an As dangling bond (backed by one As, one Ga and one In) near the interface of Al2O3 on As-terminated In0.5Ga0.5As(001), 1.4 Å into the In0.5Ga0.5As from interface 2, the lower As-terminated (001) face of In0.5Ga0.5As against Al2O3, total charge +1, reaction: As-H + H in a bond of the channel → bare As + H2 by hybrid DFT (HSE06) (remark: one path at one site in one model; the bonds that change differ from those named; an end point may not be fully relaxed; more than one step, with one saddle converged; not checked against measurements) -> E(TS) − E(neutral DB) − E(H2, gas) − E(hole at In0.5Ga0.5As VBM) 1.24 eV